Calculated properties

Task: estimate the r2SCAN on HSE06 geometries result for the Ti-C pair (Ti_Ga–C_O) in beta-gallium oxide [C2/m, no. 12] (charge 0, spin 1/2, on the Ga site with 6 O at a mean 2.00 Å and the O site with 3 Ga at a mean 1.87 Å, about Cs symmetry, nucleus: Ti with 1 C at 1.91 Å and 5 O at 1.92 to 2.15 Å, part of the defect, 1.91 Å from the atom with the most spin) (remark: transition-metal guests' couplings missed their lab check; this charge is never the stable one; much of the isotropic part may be the PAW potential's error; the orbital term is left out, and may be large; in a test radical the isotropic part was over 25% off the all-electron value).
Answer: isotropic ⁴⁷Ti hyperfine coupling a 1.86 MHz

Task: estimate the LAK + Landauer transport result for the Si-decorated Σ19 (331)[1-10] symmetric tilt GB in face-centred cubic Al (substitutional at Al site, 1.15 solute atoms/nm²) (remark: the same calculation in r2SCAN missed its lab check on pure metals' clean boundaries; may not be converged).
Answer: specific resistance added to the clean boundary's 0.002 fΩ m², specific resistance 0.384 fΩ m², mean electron reflection probability 34.0 % and Landauer conductance per area 0.8864 ×10¹⁵ S/m²

Task: estimate the G0W0@ωB97X-D3(BJ)//ωB97X-D3(BJ) result for gaseous GaH2(OEt) (name: ethoxodihydridogallium) (remark: not checked against measurements).
Answer: binding energy of occupied level 2 (counted from the highest, with levels of like energy grouped) 10.6 eV, binding energy of occupied level 3 (counted from the highest, with levels of like energy grouped) 11.6 eV, binding energy of occupied level 4 (counted from the highest, with levels of like energy grouped) 13.2 eV, binding energy of occupied level 5 (counted from the highest, with levels of like energy grouped) 13.4 eV, binding energy of occupied level 6 (counted from the highest, with levels of like energy grouped) 14.0 eV and binding energy of occupied level 7 (counted from the highest, with levels of like energy grouped) 14.7 eV

Task: estimate the r2SCAN+rVV10 result for a Ge-centred dangling bond with Si₂Ge back-bonds near the SiO2/Si0.25Ge0.75(001) interface with Si0.25Ge0.75 at its own relaxed lattice constant (0.9 Å into the Si0.25Ge0.75 from interface 1, total charge 0, reaction: Ge-H + H2O → Ge-OH + H2) (remark: one path at one site in one model; an end point may not be fully relaxed; the reactants have a lower arrangement; the products have a lower arrangement; not checked against measurements).
Answer: reaction energy (final less initial state) 0.83 eV